First-principles data

tungsten interstitial in amorphous W2C, largest interstitial voids as initial sites, relaxed, arithmetic mean over sites by RPBE on r²SCAN geometries (remark: not checked against measurements; a learned potential made the glass; the glass settled further at some sites) → heat of solution relative to bulk W 1.10 eV
Cu (Fm-3m), silicon on a copper site at a coherent twin boundary (CTB) on (111) by PBEsol on r²SCAN geometries (remark: not checked against measurements) → ΔE_seg (site adjacent to the fault plane, nearest position, negative = segregation favored) -0.068 eV
the gas-phase dissociative ionization e⁻ + Mo(EtCp)2H → Mo(EtCp)H + EtCp⁺ + 2 e⁻ by B2GP-PLYP-D3(BJ)//ωB97X-D3(BJ) (remark: not checked against measurements; a ground state's spin is unsure) → thermodynamic threshold energy at 0 K 13.09 eV
amorphous SiO2 surface with a coverage of 4.1 OH/nm², etch step (*O)3SiCl + Cl2(g) → (*O)2SiCl2 + *OCl (Cl2 breaking the Si-O back bond), at the Si atom initially coordinated to three O at 1.61, 1.63 and 1.64 Å and one Cl at 2.01 Å, breaking the 1.64 Å bond, 1.45 nm² supercell by HSE06-D3(BJ)//r²SCAN+rVV10 with a ωB97M-V cluster correction (remark: not checked against measurements; one patch of a glass that a learned potential made; one site of one small amorphous model; the surface is metastable, as it has a lower form) → binding energy of the reactant to the surface (negative if bound) -0.48 eV, relative energy of the product (separated reactants = 0) 0.36 eV
the reaction CNH2* → CNH* + H* on Rh(111) by RPBE//rev-vdW-DF2 → activation energy from the adsorbed reactant 1.53 eV
Zr(OH)2(g) dissociating to Zr(OH)(g) and OH(g) by ωB97M-V//ωB97X-D3(BJ) (remark: not checked against measurements; a ground state's spin is unsure) → BDE at 0 K 5.32 eV
5L MoS2 (AbA CaC AcA CbC BcB), sites labeled bottom to top, uppercase for anions and lowercase for cations by HSE06 on r²SCAN+rVV10 geometries (remark: not checked against measurements) → calculated energy gap 1.52 eV
Al2O3 on Ge(001), interface 2, the lower (001) face of Ge against Al2O3 by r2SCAN (remark: one small model of the interface; the same calculation in HSE06 missed its lab check) → ΔEV = EV(Ge) − EV(a-Al2O3) 1.65 eV, conduction band step going from Ge up to amorphous Al2O3 2.46 eV
W(110) (clean surface), reaction HfCp2Me2 → Hf(C5H5)2Me* + Me* (HfCp2Me2 = bis(cyclopentadienyl)dimethylhafnium) at a full inhibitor layer of (dimethylamino)trimethylsilane (bound by SiMe3(NMe2) → SiC5H14N* + ½ H2; 2.0 per nm²), in-plane cell area 1.48 nm², pressure of the gas 10 Pa by transition-state theory on optB88-vdW//r²SCAN+rVV10 (remark: not checked against measurements; the inhibitors move aside, over an unknown barrier; with estimated vibrations) → Arrhenius activation energy at 250 °C, relative to the adsorbed state 1.65 eV, log10[k(250 °C)/s⁻¹] for the adsorbed precursor state reacting -5.8, log10(forward TOF / s⁻¹) at 250 °C, without the back reaction -12.8
the sublimation La2(C4H14NSi2)6(s) → La2(C4H14NSi2)6(g) (C4H14NSi2 has SMILES C[SiH](C)[N-][SiH](C)C), molecular crystal, space group P-1, 2 formula units per primitive cell by r²SCAN+rVV10//rev-vdW-DF2 (remark: the same calculation in rev-vdW-DF2 missed its lab check on differences between like compounds) → static-lattice sublimation energy 193.9 kJ/mol, sublimation enthalpy ΔH_sub at 298 K 191.9 kJ/mol
amorphous In-Ga-Zn oxide (In:Ga:Zn = 1:1:4), O atom (bonded to 1 In, 1 Ga and 1 Zn; 3.01 Å from the defect) at an O vacancy (charge +2; the missing O was bonded to 1 In, 1 Ga and 1 Zn; nearest metals In at 2.2 Å, Zn at 2.3 Å, Ga at 2.8 Å, Zn at 3.1 Å and Zn at 3.4 Å) by r2SCAN (remark: such values missed their lab check; a learned potential made the glass) → electric quadrupole coupling constant C_Q of the O-17 nucleus 4.13 MHz, electric-field-gradient (EFG) asymmetry η 0.64
surface reaction CH3NC* → CH2NC* + H* on the Si-terminated MnP-type RhSi(011) surface (axes b < a < c) by optB88-vdW//rev-vdW-DF2 (remark: not checked against measurements) → energy of reaction with all species adsorbed separately 0.10 eV
gas-phase SiHFI fragmenting into SiHF and atomic iodine by B2GP-PLYP-D3(BJ)//ωB97X-D3(BJ) (remark: not checked against measurements) → BDE at 0 K 1.95 eV
polar orthorhombic (Pca21) ZrO2 with Cr on 18.8% of the cation sites and compensating vacancies on 4.69% of the O sites, stress-free, one quasi-random Zr26Cr6O61 cell, single domain, axis 1 the long one and 3 along the polarization as counted from fluorite by r2SCAN (remark: not checked against measurements; the polar phase is strongly distorted) → elastic constant C11 253 GPa, elastic constant C22 353 GPa, elastic constant C33 334 GPa, elastic constant C23 115 GPa, elastic constant C13 78 GPa, elastic constant C12 110 GPa
water attack facilitated by H3PO4(aq) on the SiN_x model cluster Si(OH)2F-NHSiH3 with rupture of the Si–N bond, with 3 extra explicit water molecules and 1 M etchant, via an associative route by LC-ωPBE-D3(BJ)/SMD//B3LYP-D4 (remark: this method missed its lab check; the change with temperature is unreliable; ωB97M-V's Si-N barriers are far below those from measured etch rates) → log10 of the reaction rate per bond in 1/s from the Eyring equation at 80 °C with 1 M etchant 5.5, log10 of the reaction rate per bond in 1/s from the Eyring equation at 160 °C with 1 M etchant 4.7
corundum (Al2O3), Si substituting for Al (SiAl), defects of charge +1 at 1×10²⁰ cm⁻³, no scattering by free electrons or holes, mean over crystal directions by HSE06 (partly with r²SCAN force constants) + T-matrix and Boltzmann transport (remark: the same calculation in r2SCAN missed its lab check on dopants that give free carriers; the defect's scattering is probably a little low) → lattice thermal conductivity κL at room temperature including only the force-constant perturbation of the defect 36.0 W/(m·K)
indium gallium oxide (amorphous, 1 In per 1 Ga), O atom (bonded to 3 In and 1 Ga; 3.62 Å from the defect) at an O vacancy holding two H (charge +2; as one H on metal and a hydroxyl; the missing O was bonded to 2 In and 1 Ga; nearest metals Ga at 1.9 Å, In at 2.3 Å, In at 2.3 Å, Ga at 3.6 Å and In at 3.7 Å) by HSE06 on r²SCAN geometries (remark: such values missed their lab check; a learned potential made the glass) → electric quadrupole coupling constant C_Q of the O-17 nucleus 2.39 MHz
surface-bound CHCC on IrSi (011) in the b < a < c axis setting, Si-terminated by rev-vdW-DF2 → adsorbate net charge from Bader charge analysis -1.52 e, adsorption-induced work function change at a coverage of one adsorbate per 1.57 nm² -0.14 eV, highest harmonic wavenumber of the adsorbate 3007 1/cm
gas-phase dissociative electron attachment e⁻ + ZrF4(NMe3) → ZrF3(NMe3) + F⁻ by ωB97M-V//ωB97X-D3(BJ) (remark: not checked against measurements) → thermodynamic threshold energy at 0 K 3.47 eV
Br-substituted m-HfO2(-111), initially bare, with 1.5 O per nm² removed and 2 Br added for each, 1.31 nm^2 surface supercell by r²SCAN+rVV10 (remark: from a provisional projection) → arithmetic mean of the Br-Hf ICOHP over added Br atoms bonded to 2 Hf -2.76 eV, avg. Br-Hf bond order from ICOBI, added Br on 2 Hf 0.47
wurtzite Al0.75Sc0.25N with La on 16.7% of the cation sites, stress-free, one quasi-random Al28Sc12La8N48 cell by HSE06 (remark: the same calculation in r2SCAN+rVV10 missed its lab check) → thickness-extensional coupling factor squared, k_t² 11.9 %
low-density amorphous structure of InGaZnO4 at 5.53 grams per cubic centimetre, In atom (neighbours O at 2.11, 2.11, 2.22, 2.23 and 2.26 Å; nearest metal Ga at 2.95 Å; 2.41 Å from the defect) at an O vacancy (charge +1; the missing O was bonded to 2 In and 1 Ga; nearest metals Ga at 1.8 Å, In at 2.4 Å, In at 3.0 Å, Zn at 3.1 Å and In at 3.4 Å) by HSE06 on r²SCAN geometries (remark: not checked against measurements; a learned potential made the glass; it may ionize in a larger cell; this method's Ga and In couplings were 30 to 70% too small in two measured radicals; the isotropic part lacks core polarization; this form is never the stable one in HSE06) → isotropic ¹¹⁵In HFCC 227 MHz, smallest-magnitude principal value of the ¹¹⁵In hyperfine tensor 221 MHz, intermediate-magnitude principal value of the ¹¹⁵In hyperfine tensor 222 MHz, ¹¹⁵In A-tensor principal value (largest by absolute value) 238 MHz
the reaction CCHCHCCCO* → CCHCHCC* + CO* on Ir(211) by r²SCAN+rVV10//rev-vdW-DF2 (remark: the same calculation in rev-vdW-DF2 missed its lab check) → activation energy from the adsorbed reactant 0.37 eV
Co + La system (two neutral atoms in free space), lowest-energy electronic solution found, head-on encounter, energy as ECM by scalar-relativistic CCSD(T) (remark: not checked against measurements) → turning-point distance for a collision energy of 100 eV 1.058 angstrom, turning-point distance for a collision energy of 300 eV 0.854 angstrom, turning-point distance for a collision energy of 1000 eV 0.629 angstrom, turning-point distance for a collision energy of 3000 eV 0.4522 angstrom
splitting of CH3C(C)C(CC)CHCHCC* into co-products CCCHCHCCC* and CH3CC* on the (0001) face of ruthenium by optB88-vdW//rev-vdW-DF2 (remark: not checked against measurements) → energy of reaction with all species adsorbed separately 0.04 eV
beta-Ga2O3 (C2/m), Zn on Ga's site, charge +1, spin 1, on the Ga site with 4 O at a mean 1.84 Å, about Cs symmetry, nucleus: Zn with 4 O at 1.85 to 2.01 Å, part of the defect, 2.01 Å from the atom with the most spin by HSE06 → ⁶⁷Zn quadrupolar coupling constant CQ -32.7 MHz, EFG asymmetry (Vxx − Vyy)/Vzz 0.35, Voronoi spin population of the atom 0.006 electrons, net s-electron spin within the atom's projector augmented-wave sphere -0.006 electrons, atomic p spin population ρp (PAW sphere) -0.010 electrons, d contribution to the site's PAW-sphere spin magnetisation 0.021 electrons
the gas-phase dissociation GeO(OH) → GeO + OH by CCSD(T)//ωB97X-D3(BJ) (remark: not checked against measurements) → BDE at 0 K 1.53 eV
clean p(2×2)-reconstructed Si(100) surface with buckled dimers, etch step SF6(g) → 3 F (each on 1 Si) + SF3 (on 1 Si) (SF6 breaking its S-F bond), 1.18 nm^2 surface supercell by r²SCAN+rVV10 (remark: not checked against measurements) → initial-state adsorption energy E_ads (negative values indicate binding) -0.26 eV, energy of reaction, separated reactants to product -8.37 eV
loss of CO⁺ from gaseous MnI(CO)2⁺ to leave neutral MnI(CO) by ωB97M-V//ωB97X-D3(BJ) (remark: not checked against measurements) → dissociation energy at 0 K 7.94 eV
zinc-blende GaAs (F-43m), H–vacancy defect pair (H_i–V_As), charge -1, spin 1/2, about C1 symmetry, nucleus: Ga with 3 As at 2.48 to 2.50 Å and 1 H at 2.56 Å, with the most spin by r²SCAN on HSE06 geometries (remark: this charge is never the stable one) → Voronoi spin population of the atom 0.349 electrons
gaseous Si(tBu)F3, name: (tert-butyl)trifluorosilane by ωB97X-D3(BJ) → Hirshfeld partial charge on silicon 0.56 e, net charge on the tert-butyl ligand from Hirshfeld population analysis 0.01 e, q_Hirshfeld per F atom -0.19 e
gaseous GeF2(NH2), name: amidodifluorogermanium by ωB97X-D3(BJ) → ZPVE 0.813 eV, harmonic frequency of the softest vibrational mode 108 1/cm, highest ν_harm 3654 1/cm